Computed values

formula	case	method	remark	result
SiO2 on the polar faces of GaN	N vacancy with added O (charge +1; 1.3 Å into the GaN from the interface at the Ga face (0001) of GaN; nearest its centre are O at 0.0 Å, Ga at 2.0 Å and Ga at 2.1 Å) in a stack	PBEsol on HSE06 geometries	atoms' shifts narrowly missed their lab check; one small model of the interface	defect-induced Ga 2p core-level binding-energy shift without final-state effects, for an individual atom 2.0 Å from the defect centre 0.76 eV; defect-induced chemical shift of the gallium 2p binding energy (initial state, one atom, lower-valued of 2 environments at 2.1 Å from the defect centre) 0.76 eV; defect-induced Ga 2p core-level binding energy shift (initial-state approximation, mean of 2 atoms at 2.1 Å from the defect centre, higher-valued of 2 groups there) 0.88 eV; defect-induced ΔEB(O 1s) (initial state, averaged over 2 atoms 3.0 Å from the defect center) 0.72 eV; defect-induced ΔEB(N 1s) (initial state, averaged over 2 atoms 3.1 Å from the defect center) 0.56 eV; initial-state ΔBE(N 1s) due to the defect (avg. of 4 atoms, lower ΔBE of 2 site types 3.2 Å from defect center) 0.50 eV
coherent epitaxial film of Al0.25Ga0.75N on the (0001) surface of GaN	N vacancy with added H (charge +2; 1.4 Å into the GaN from the interface at the Ga face (0001) of GaN; nearest its centre are H at 0.0 Å, Ga at 2.1 Å and Ga at 2.1 Å) in a stack	PBEsol on HSE06 geometries	atoms' shifts narrowly missed their lab check; one small model of the interface; the alloy is an ordered stand-in; the passivant doesn't stay bonded at the defect	defect-induced ΔEB(Ga 2p) (initial state, averaged over 3 atoms 2.1 Å from the defect center) 1.42 eV; defect-induced Ga 2p core-level binding-energy shift without final-state effects, for an individual atom 2.5 Å from the defect centre 1.47 eV; defect-induced ΔEB(N 1s) (initial state, averaged over 3 atoms 3.0 Å from the defect center) 0.87 eV; defect-induced Ga 2p core-level binding-energy shift without final-state effects, for an individual atom 3.1 Å from the defect centre 0.71 eV; defect-induced ΔEB(N 1s) (initial state, averaged over 6 atoms 3.2 Å from the defect center) 0.85 eV; defect-induced ΔEB(N 1s) (initial state, averaged over 2 atoms 3.3 Å from the defect center) 0.89 eV